AlVO3 (R3c) | r2SCAN+U | V/N 9 Å^3/atom
SiBCP (R3m) | r2SCAN meta-GGA | V/N 11 Å^3/atom